| Compound | Space group | Theory | Formation energy from the elements [eV/atom] |
|---|---|---|---|
| Co2 Hf1 Si1 | Cmcm | DFT (r2SCAN) | -0.59 |
| Cr1 Li2 O6 Os1 | P2<sub>1</sub>/c | DFT (r2SCAN) | -1.78 |
| Ga4 Ti5 | P6<sub>3</sub>/mcm | DFT (r2SCAN) | -0.50 |
| IrZn2 | Cmcm | DFT (r2SCAN) | -0.29 |
| C<sub>8</sub>H<sub>20</sub>N<sub>2</sub>O<sub>2</sub>Sn | Aea2 | r2SCAN+rVV10 | -0.25 |
| La3NiAl3Sn2 | P-62m | DFT (r2SCAN) | -0.64 |
| Al2 Ba1 Ca2 Ga2 | R-3m | DFT (r2SCAN) | -0.39 |
| C<sub>4</sub>H<sub>3</sub>N<sub>3</sub> | Pc | r2SCAN+rVV10 | 0.07 |
| Cu1 Ir5 La8 | I-4 | DFT (r2SCAN) | -0.68 |
| Fe6 Ge6 Hf1 | P6/mmm | DFT (r2SCAN) | -0.17 |
| Eu1 Ga1 O12 Rb2 Si4 | C2/c | DFT (r2SCAN) | -2.86 |
| FePt8Ga2 | C2/m | DFT (r2SCAN) | -0.35 |
| Cs1 F6 K1 W1 | P-31c | r2SCAN+U | -2.94 |
| Ag1 As2 O8 Ta1 | P-3m1 | DFT (r2SCAN) | -1.64 |
| Ir1 Y1 Zn2 | Pnma | DFT (r2SCAN) | -0.58 |
| Br4 Co1 Hg1 | P-42c | r2SCAN+U+rVV10 | -0.56 |